First-principles data

Q: What does r²SCAN give for a (100) slab of Co₂Pt₅Ni₃ (C2/m) (16.3 Å thin film)?
A: The magnetic moment is 0.9 μ_B/atom.

Q: What does GGA-PBEsol give for the (110) surface of Fe5CoNi4 (P4/mmm) (5.2 Å film)?
A: The magnetic moment is 1.8 μ_B/atom.

Q: What does mBEEF give for MnPtCuAl (F-43m)?
A: The magnetic moment is 1.0 μ_B/atom.

Task: estimate the r2SCAN-L result for a (001) slab of Ir₈Rh₂Co (C2/m) (11.6 Å thin film) (remark: doubtful: the run may have ended in a false, metastable or unconverged electronic or spin state).
Answer: magnetic moment 0.0 μ_B/atom

Q: What does HSE give for a (100) slab of Cs₂VCl₄Br₂ (I4/mmm) (11.0 Å thin film)?
A: The magnetic moment is 0.1 μ_B/atom.

Q: What does GGA-PBEsol give for the (110) surface of MgRuCoGe (F-43m) (6.3 Å film)?
A: The magnetic moment is 0.2 μ_B/atom.

Task: estimate the GGA-PBEsol result for MnReFe4Al6 (C2/m).
Answer: magnetic moment 0.5 μ_B/atom

Q: What does r²SCAN give for a (110) slab of CoPt₂Pd₂ (I4/mmm) (3.8 Å thin film)?
A: The magnetic moment is 0.7 μ_B/atom.